monoclinic CaMg3Ir (P21/m, No. 11) by r2SCAN → reflectivity for light of wavelength 450 nm 59 %, reflectivity for light of wavelength 550 nm 62 %, reflectivity for light of wavelength 633 nm 66 %, reflectivity for light of wavelength 650 nm 66 %
tetragonal Zr2Ir2In (P4/mbm, No. 127) by r2SCAN → reflectivity for light of wavelength 450 nm 47 %, reflectivity for light of wavelength 550 nm 52 %, reflectivity for light of wavelength 633 nm 52 %, reflectivity for light of wavelength 650 nm 52 %
V6IrAl (Amm2) by r2SCAN → reflectivity for light of wavelength 450 nm 56 %, reflectivity for light of wavelength 550 nm 57 %, reflectivity for light of wavelength 633 nm 63 %, reflectivity for light of wavelength 650 nm 63 %
CaSc2Pd4Ge4 (Immm) by r2SCAN → reflectivity for light of wavelength 450 nm 48 %, reflectivity for light of wavelength 550 nm 49 %, reflectivity for light of wavelength 633 nm 46 %, reflectivity for light of wavelength 650 nm 45 %
tetragonal LaAg8Ga4 (I4/mmm, No. 139) by r2SCAN → reflectivity for light of wavelength 450 nm 63 %, reflectivity for light of wavelength 550 nm 68 %, reflectivity for light of wavelength 633 nm 69 %, reflectivity for light of wavelength 650 nm 70 %
tetragonal Sc2Ir5AlB2 (P4/mbm, No. 127) by r2SCAN → reflectivity for light of wavelength 450 nm 48 %, reflectivity for light of wavelength 550 nm 49 %, reflectivity for light of wavelength 633 nm 49 %, reflectivity for light of wavelength 650 nm 49 %
hexagonal Y3Mg3Pd2Pt (P-62m, No. 189) by r2SCAN → reflectivity for light of wavelength 450 nm 47 %, reflectivity for light of wavelength 550 nm 60 %, reflectivity for light of wavelength 633 nm 61 %, reflectivity for light of wavelength 650 nm 62 %
tetragonal FeCo3Al2 (P4/mmm, No. 123) by r2SCAN → reflectivity for light of wavelength 450 nm 56 %, reflectivity for light of wavelength 550 nm 53 %, reflectivity for light of wavelength 633 nm 53 %, reflectivity for light of wavelength 650 nm 53 %
orthorhombic AgCuSn2Te4 (Fmm2, No. 42) by r2SCAN+rVV10 → reflectivity for light of wavelength 450 nm 38 %, reflectivity for light of wavelength 550 nm 34 %, reflectivity for light of wavelength 633 nm 37 %, reflectivity for light of wavelength 650 nm 38 %
orthorhombic Sc2MgAl5 (Amm2, No. 38) by r2SCAN → reflectivity for light of wavelength 450 nm 58 %, reflectivity for light of wavelength 550 nm 60 %, reflectivity for light of wavelength 633 nm 60 %, reflectivity for light of wavelength 650 nm 60 %
tetragonal Heusler Rh2FeSb by r2SCAN → reflectivity for light of wavelength 450 nm 53 %, reflectivity for light of wavelength 550 nm 54 %, reflectivity for light of wavelength 633 nm 51 %, reflectivity for light of wavelength 650 nm 51 %
tetragonal La4Rh3Ga16 (P4/mmm, No. 123) by r2SCAN → reflectivity for light of wavelength 450 nm 57 %, reflectivity for light of wavelength 550 nm 61 %, reflectivity for light of wavelength 633 nm 59 %, reflectivity for light of wavelength 650 nm 59 %
tetragonal Ti3Mo2Au (P4/mmm, No. 123) by r2SCAN → reflectivity for light of wavelength 450 nm 55 %, reflectivity for light of wavelength 550 nm 57 %, reflectivity for light of wavelength 633 nm 56 %, reflectivity for light of wavelength 650 nm 56 %
monoclinic PdPtSb4 (P21/c, No. 14) by r2SCAN → reflectivity for light of wavelength 450 nm 60 %, reflectivity for light of wavelength 550 nm 60 %, reflectivity for light of wavelength 633 nm 60 %, reflectivity for light of wavelength 650 nm 59 %
monoclinic Y2Cu7Zn3 (P2/m, No. 10) by r2SCAN → reflectivity for light of wavelength 450 nm 45 %, reflectivity for light of wavelength 550 nm 69 %, reflectivity for light of wavelength 633 nm 78 %, reflectivity for light of wavelength 650 nm 79 %
tetragonal BiO2 (P42/mnm, No. 136) by r2SCAN → reflectivity for light of wavelength 450 nm 21 %, reflectivity for light of wavelength 550 nm 14 %, reflectivity for light of wavelength 633 nm 7 %, reflectivity for light of wavelength 650 nm 6 %
La2Rh2Al3 (C2/m) by r2SCAN → reflectivity for light of wavelength 450 nm 49 %, reflectivity for light of wavelength 550 nm 52 %, reflectivity for light of wavelength 633 nm 56 %, reflectivity for light of wavelength 650 nm 57 %
tetragonal NbVPt2 (P4/mmm, No. 123) by r2SCAN → reflectivity for light of wavelength 450 nm 55 %, reflectivity for light of wavelength 550 nm 63 %, reflectivity for light of wavelength 633 nm 64 %, reflectivity for light of wavelength 650 nm 64 %
Zr2Ni2In (Cmmm) by r2SCAN → reflectivity for light of wavelength 450 nm 50 %, reflectivity for light of wavelength 550 nm 51 %, reflectivity for light of wavelength 633 nm 51 %, reflectivity for light of wavelength 650 nm 50 %
tetragonal Ir4Zn3Ga (I4/mmm, No. 139) by r2SCAN → reflectivity for light of wavelength 450 nm 45 %, reflectivity for light of wavelength 550 nm 40 %, reflectivity for light of wavelength 633 nm 35 %, reflectivity for light of wavelength 650 nm 37 %
monoclinic Ca3PdZn3 (C2/m, No. 12) by r2SCAN → reflectivity for light of wavelength 450 nm 62 %, reflectivity for light of wavelength 550 nm 64 %, reflectivity for light of wavelength 633 nm 69 %, reflectivity for light of wavelength 650 nm 71 %
δ-ZrH2 (Fm-3m) by r2SCAN → reflectivity for light of wavelength 450 nm 47 %, reflectivity for light of wavelength 550 nm 51 %, reflectivity for light of wavelength 633 nm 54 %, reflectivity for light of wavelength 650 nm 55 %
tetragonal Pt7GaGe2 (I4/mmm, No. 139) by r2SCAN → reflectivity for light of wavelength 450 nm 58 %, reflectivity for light of wavelength 550 nm 61 %, reflectivity for light of wavelength 633 nm 60 %, reflectivity for light of wavelength 650 nm 60 %
orthorhombic Y6Ir5Cu (Immm, No. 71) by r2SCAN → reflectivity for light of wavelength 450 nm 35 %, reflectivity for light of wavelength 550 nm 49 %, reflectivity for light of wavelength 633 nm 60 %, reflectivity for light of wavelength 650 nm 61 %